First-principles data

According to r2SCAN+D3(BJ), TiZr3S4Se4 (P3m1) (-0.5% uniaxial strain along [1-100]) has a calculated smallest valence-to-conduction band gap at the same k-point of 0.559 eV.

At the HSE06 level, Zn2GePbP4 (#82) (remark: doubtful) shows an average electron effective mass of 0.33 m₀.